With HSE06 hybrid DFT, we obtain for Cr on Mg's site in MgO in Fm-3m (charge +1, spin 3/2, about Oh symmetry, nucleus: Mg with 6 O at 2.08 to 2.12 Å, 2.99 Å from the atom with the most spin, mean of 12 alike) a ²⁵Mg NQCC of -0.95 MHz and a Voronoi spin population of the atom of 0.001 electrons.